Computed values

dissociation of adsorbed Al(CH₃)ClF into adsorbed Al(CH₃)F and Cl on the Al/Rh-terminated RhAl(110) surface
functional: optB88-vdW//rev-vdW-DF2
remark: the same calculation in rev-vdW-DF2 missed its lab check
activation energy (E_a) relative to the adsorbed reactant state: 0.19 eV
transition-state energy referenced to the vapor-phase reactant: -1.73 eV

S substituting for Si at the Σ3 (112)[1-10] symmetric tilt grain boundary in fluorite CoSi2, substituting for Si 2.2 Å from the boundary plane, one solute atom per 1.04 nm²
functional: r²SCAN
remark: not checked against measurements
solute segregation energy, referenced to a substitutional site in bulk CoSi₂ (negative values favour segregation): 0.03 eV

B at the fcc Ir Σ9 (114)[11̄0] symmetric tilt GB, 1 solute atom per 1.25 nm²
functional: RPBE
remark: only its sign in r2SCAN was checked against measurements; the parted cell's thin grains changed as it relaxed
change in ideal work of separation per segregant atom, Rice-Wang thermodynamic model, segregant at its most favourable site on either fracture surface (negative if embrittling): -0.53 eV

gaseous WCp(CO), name: carbonyl(cyclopentadienyl)tungsten
functional: B2GP-PLYP-D3(BJ)//ωB97X-D3(BJ)
remark: not checked against measurements; a ground state's spin is unsure
vertical ionization energy: 6.95 eV
adiabatic ionisation energy: 6.27 eV
vertical electron affinity: 0.91 eV